Within r²SCAN, F-terminated diamond(001) with a ScB₁₂ overlayer is found to have an interface energy per unit area of -1.99 J/m2.

Within r²SCAN, 3C-SiC(110) with a TiRe overlayer is found to have an interface energy per unit area of 1.27 J/m2.

BAs(110) with a TiNi₂Ga overlayer was studied in r²SCAN, where its interface energy per unit area equals 1.15 J/m2.

Zr5Si3 on Si(110), with segregated Y was studied in r²SCAN, where its interface energy per unit area equals 0.32 J/m2.

Within r²SCAN, AlGaAs₂(110) with a Ru overlayer is found to have an interface energy per unit area of 1.30 J/m2.

Within r²SCAN, Si(110) with a Rh overlayer is found to have an interface energy per unit area of -4.01 J/m2.

Within r²SCAN, Ga₂AsSb(110) with a CuGa₂ overlayer is found to have an interface energy per unit area of 0.61 J/m2.

Within r²SCAN, 4H-SiC(0001) with a Pt₂Sn₃ overlayer is found to have an interface energy per unit area of 1.18 J/m2.

Within r²SCAN, Cu on ZnTe(110) is found to have an interface energy per unit area of 1.07 J/m2.

Within r²SCAN, Ge(111) with a CuZn overlayer is found to have an interface energy per unit area of 0.84 J/m2.

Re2P on 6H-SiC(0001) was studied in r²SCAN, where its interface energy per unit area equals 1.90 J/m2.

Si(111) with a ScB₂ overlayer was studied in r²SCAN, where its interface energy per unit area equals 1.20 J/m2.

Within r²SCAN, Ge(111) with a WB₂ overlayer is found to have an interface energy per unit area of 1.56 J/m2.

ZnTe(001) with a HfSi₂ overlayer was studied in r²SCAN, where its interface energy per unit area equals 0.40 J/m2.

ZnO(0001) with an YB₂ overlayer was studied in r²SCAN, where its interface energy per unit area equals -4.59 J/m2.

Within r²SCAN, Ti3Ga on 4H-SiC(0001) is found to have an interface energy per unit area of 0.33 J/m2.

WSi2 on Si(111) was studied in r²SCAN, where its interface energy per unit area equals 1.73 J/m2.

ZnTe(001) with a Ti₅Si₃ overlayer was studied in r²SCAN, where its interface energy per unit area equals 0.97 J/m2.

Sc3Si5 on ZnS(001) was studied in r²SCAN, where its interface energy per unit area equals -0.81 J/m2.

Within r²SCAN, Si(110) with a Sc₃Si₅ overlayer, with Ge segregation is found to have an interface energy per unit area of 0.82 J/m2.

Within r²SCAN, Si(111) with a PdTe overlayer is found to have an interface energy per unit area of 0.09 J/m2.

Within r²SCAN, 6H-SiC(0001̄) with a VSi₂ overlayer is found to have an interface energy per unit area of 2.49 J/m2.

Zr6FeAl2 on AlGaN2(000-1) was studied in r²SCAN, where its interface energy per unit area equals 0.06 J/m2.

diamond(001) with a HfRh₃ overlayer was studied in r²SCAN, where its interface energy per unit area equals 3.97 J/m2.